DFT results

B2 adsorbed on Ir(211) / rev-vdW-DF2 / minimum bond length from adsorbed-species boron to surface iridium: 1.95 angstrom / d_B–B of the adsorbed species: 1.61 angstrom